Simulation summary

Formula & System & Method & Remark & Length of the new N-Si bond in the product [Å] & Length of the new C-N bond in the product [Å] & Length of the new Si-O bond in the product [Å] \\
\hline
amorphous Si$_{3}$N$_{4}$ surface with 4.3 NH$_{2}$ nm⁻² and 4.3 NH nm⁻² & reaction Si(NCO)4 → SiC4N4O4* (in which the surface's Si-N bond parts), A = 1.16 nm² per cell & r2SCAN+rVV10 & its edge-sharing tetrahedra may be unusually reactive; one patch of a glass that a learned potential made; the reference surface relaxed to a lower form; the slab has a lower form; the surface rearranged as it relaxed & 1.76 & 1.33 & 2.02 \\